Simulation summary

crystal & space group & system & functional & remark & result & experimental value \\
\hline
Be2SnGeP4 & I-4 & - & r2SCAN & - & shear modulus 62 GPa; Young's modulus (Y) 149 GPa & - \\
hexagonal Ni2Sn intermetallic & P63/mmc, #194 & - & RPBE & - & E_ad of O using RPBE 0.70 eV; adsorption energy of CO calculated with the RPBE functional -1.47 eV & - \\
orthorhombic Sr3Rh3Zn intermetallic & Cmcm, #63 & - & r2SCAN+rVV10 & - & K_0 62 GPa & - \\
ThTc3B2 & P6/mmm & (30-31) surface & r2SCAN & - & vacuum work function 3.91 eV & - \\
LiGdHg16Be2Se20 & P-4 & - & HSEsol & - & magnetic moment 0.17 μB per atom & - \\
trigonal tungsten triboride (WB3) & P-3m1, #164 & - & r2SCAN & - & formation energy per atom -0.29 eV per atom & - \\
Ni4B3 & P21/c & - & r2SCAN & - & shear modulus 96 GPa; Young's modulus (Y) 256 GPa & - \\
orthorhombic Pd5Au4Sn intermetallic & Cmmm, #65 & - & PBEsol & - & ρ_calc 14.98 g/cm3; decomposition energy (negative if stable) 12 meV atom⁻¹; D(E_F) 0.32 per eV per atom & - \\
cubic ZrIr2Zn intermetallic & Fm-3m, #225 & - & r2SCAN & - & atomic volume 15.7 Å³ per atom & - \\
SiC & Pnnm & - & HSEsol & - & formation energy per atom -0.27 eV per atom & SiC (phase not stated): formation enthalpy = -65.3 kJ/mol, or -0.338 eV/atom (298 K) \\
hexagonal Mg3BiN (magnesium bismuth nitride) & P63/mmc, #194 & - & r2SCAN & - & K_0 70 GPa & - \\
Ca3Co2O6 & R-3c & - & r2SCAN & - & ρ_calc 4.54 g/cm3; decomposition energy (negative if stable) 37 meV atom⁻¹; E_coh per atom 5.35 eV per atom & - \\
cubic PbZn31S32 (lead zinc sulfide) & P-43m, #215 & - & the study of doping limits (r2SCAN, against HSE06's band edges) & - & p-type doping limit relative to the valence band maximum -0.47 eV; n-type doping limit below the CBM 1.13 eV & - \\
Pm4C2O & R-3m & - & rev-vdW-DF2 & 4f moments left out & magnetic moment 0.00 μB per atom & - \\
rhombohedral Ti2Mo2Tc2Al intermetallic & R-3m, #166 & (11-23) slab & r2SCAN & - & surface energy per unit area 2.62 J m⁻² & - \\
rhombohedral Zr9C6As4 & R-3m, #166 & - & r2SCAN & - & formation energy per atom -0.94 eV per atom & - \\
orthorhombic ScMoB4 (scandium molybdenum boride) & Pbam, #55 & interstitial H (H_i) & a hydrogen-like model (on r2SCAN+rVV10's band mass) & a hydrogen-like estimate & defect donor level below the conduction band edge 0.00 eV; depth of the defect's deepest level from the nearer band edge 0.00 eV & - \\
NaAgP6O16 & P1 & - & r2SCAN+rVV10 & - & STH binding energy 0.97 eV; self-trapped hole level depth 2.03 eV & - \\
Cs2HfNiAs2 & P-4m2 & - & r2SCAN+rVV10 & - & atomic volume 35.9 Å³ per atom & - \\
In2Te5 & C2/m & - & r2SCAN+rVV10 & - & ρ_calc 5.94 g/cm3; E_coh per atom 2.85 eV per atom & - \\
ringwoodite (dimagnesium silicate) & - & - & GW (G0W0 from r2SCAN) & - & calculated band gap 8.65 eV & Mg2SiO4 (forsterite, Pnma): optical gap = 7.5 eV (single crystal, onset of absorption, possibly excitonic, band gap may be higher, optical transmission) \\
orthorhombic bismuth indate (BiInO3) & Pna21, #33 & - & HSE06 & - & calculated band gap 4.18 eV & - \\
trigonal GeSbTe & P3m1, #156 & - & HSE06 & - & calculated band gap 0.24 eV & - \\
trigonal MgScZrN3 (magnesium scandium zirconium nitride) & P3112, #151 & - & r2SCAN & - & shear modulus 151 GPa; Young's modulus (Y) 362 GPa & - \\
monoclinic Pt8Al intermetallic & C2/m, #12 & - & r2SCAN & - & calculated band gap 0.00 eV & - \\
TiVO4(OH) & Cc & - & r2SCAN+U+rVV10 & - & ρ_calc 3.06 g/cm3; decomposition energy (negative if stable) 19 meV atom⁻¹ & - \\
ThAl4C4 & P-3m1 & - & r2SCAN & - & ρ_calc 5.43 g/cm3; decomposition energy (negative if stable) 82 meV atom⁻¹; E_coh per atom 5.89 eV per atom & - \\
rhombohedral La6GeTe7 & R3, #146 & - & r2SCAN+rVV10 & - & magnetic moment 0.00 μB per atom & - \\
CaPbS2 & P4/mmm & - & r2SCAN+rVV10 & - & atomic volume 24.8 Å³ per atom & - \\
ScTaCo2Sb2 & I-42d & - & r2SCAN & - & atomic volume 17.7 Å³ per atom & - \\
Pt4Zn11Al & P-42m & - & r2SCAN & - & shear modulus 59 GPa; Young's modulus (Y) 157 GPa & - \\
trigonal NaTi17Ta3C14O10 & P-3m1, #164 & - & r2SCAN & - & formation energy per atom -1.73 eV per atom & - \\